DFT results

At the PBEsol level, MnAuO2 (space group C2/m) (remark: not the ground state) shows a lowest zone-centre optic mode frequency (negative when imaginary) of 98.96 cm⁻¹.
At the PET-MAD-S 1.6 (machine-learned potential) level, Al2GaAs2Sb (space group I-4m2) shows a lowest zone-centre optic mode frequency (negative when imaginary) of 70.72 cm⁻¹.
According to PBEsol, Li7Co (space group I4/mmm) has a density of states within about 0.2 eV of the Fermi energy of 0.579 states/eV per atom, a spin polarization P close to the Fermi level of -30.70 %, an arithmetic mean of the Voigt and Reuss shear moduli of 8.06 GPa, an E_Hill of 21.21 GPa, a C11 of 30.59 GPa and a C12 of 10.09 GPa.
At the HSE06 level, KNa2TlBr4 (space group P2/m) shows a maximum zone-centre phonon frequency ω_max of the modelled cell of 153.8 cm⁻¹.
At the PET-OMAD-S (machine-learned potential) level, Ti4W (space group C2/m) shows an arithmetic mean of the Voigt and Reuss shear moduli of 43.89 GPa, an E_Hill of 117.7 GPa, a Poisson's ratio from the Hill-averaged bulk and shear moduli of 0.341, a vL (polycrystal) of 4.859 km/s, a polycrystalline transverse sound velocity of 2.387 km/s and a Debye temperature from elastic constants of 315.5 K.
According to PBEsol, PdB (space group Cmcm) has a polycrystalline transverse sound velocity of 2.709 km/s and a Debye temperature from elastic constants of 419.8 K.
At the BEEF-vdW level, ordered WS0.25Te1.75 (space group P3m1) shows a ΔHf of -0.09 eV per atom.
At the SevenNet-0 (machine-learned potential) level, GeSi6C (space group R3m) (under 5 GPa) (remark: without LO-TO splitting) shows a top zone-centre optical mode of 651 cm⁻¹.